When a Cl atom (in Cl2HHfO2; bonded to Hf; one of 2 alike) of the adsorbed product of the step O-HfCl3* + H2O2 → O-HfCl2(OOH)* + HCl (earlier: HfCl4 binds at O-H and loses Cl as HCl) on silanol-terminated SiO2 (α-cristobalite, (101) face) with 4.9 single ≡Si–OH sites per nm² (coverage 0.61 per nm²) is calculated with r2SCAN ΔSCF on r2SCAN+rVV10 geometries (remark: not checked against measurements; the product may have lower forms), the core-level Cl 2p3/2 binding-energy shift (relative to Cl bonded to Hf in gaseous HfCl4) is -1.32 eV, the initial-state part of the Cl 2p3/2 shift (relative to Cl bonded to Hf in gaseous HfCl4) is -0.81 eV and the final-state (screening) part of the Cl 2p3/2 shift (relative to Cl bonded to Hf in gaseous HfCl4) is -0.51 eV.

We ran PBEsol ΔSCF on r2SCAN+rVV10 geometries on a Cl atom (in Cl5Si2; bonded to Si; Cl-Si 2.17 Å) of reacted Si2Cl6 (split into Cl5Si2 (on Hf and O) and Cl (on Hf)) on hydroxylated (-111) surface of monoclinic HfO2 with 2.3 terminal and 2.3 bridging OH groups per nm² (coverage 0.76 per nm²) (remark: not checked against measurements; other products may be lower) and found that its core-level Cl 2p3/2 binding-energy shift (relative to Cl bonded to Si in gaseous Si2Cl6) is -3.05 eV.

When a Cl atom (in HCl, which has no bond to the surface; bonded to H; accepting an H bond from O, donating an H bond to O) of reacted PCl3 (split into Cl2P (on O) and HCl (with H from the slab, with no bond to the surface)) on hydroxylated α-Al2O3 (0001) facet with bridge-bonded OH at a surface concentration of 15.3/nm² (coverage 0.73 per nm²) is calculated with PBEsol ΔSCF on r2SCAN+rVV10 geometries (remark: not checked against measurements; other products may be lower), the core-level Cl 2p3/2 binding-energy shift (relative to Cl bonded to P in gaseous PCl3) is -3.46 eV.

We ran RPBE ΔSCF on r2SCAN+rVV10 geometries on a Cl atom (bonded to B, and to Ru of the surface) of intact adsorbed BCl3 on O-precovered Ru(0001) (0.25 ML, hcp sites, 2×2) (coverage 0.99 per nm²) (remark: not checked against measurements; at best metastable, as a reacted form is lower) and found that its core-level Cl 2p3/2 binding-energy shift (relative to Cl bonded to B in gaseous BCl3, after adding the adsorbate-free surface's work function) is -2.75 eV.

We ran PBEsol ΔSCF on r2SCAN+rVV10 geometries on a Cl atom (bonded to 3 Ir of the surface) of the adsorbed product of the step MoO2Cl2 → MoO2Cl* + Cl* on bare Ir(111) (coverage 0.98 per nm²) (remark: not checked against measurements; the product may have lower forms) and found that its core-level Cl 2p3/2 binding-energy shift (relative to Cl bonded to Mo in gaseous MoO2Cl2, after adding the adsorbate-free surface's work function) is -2.07 eV.